## ABC-type thermal ALD of Ru on Ru(0001) (A = RuOF4, B = CH3CH2I, C = H2), doses: 10 Pa for 2 s then 100 Pa for 10 s then 100 Pa for 10 s, with 5 s purges
a mean-field microkinetic model on RPBE//rev-vdW-DF2 (worse than guessing on published processes) results
remark: this model missed its lab check; etching; that may be false, as this functional puts deposition too far uphill; etching may be this functional's error
net growth per cycle (GPC) of Ru at 400 °C: -1.3 atoms/nm²